First-principles data

Crystal & Symmetry & Functional & Remark & Mixing energy relative to KCuHfS₃ and KAgHfS₃ in the Cmcm structure [meV atom⁻¹] \\
\hline
AgCuHf₂K₂S₆ & Amm2, orthorhombic & PET-OMat-S (machine-learned potential) & doubtful: the cell and its end members may not have kept one structure & 2.184 \\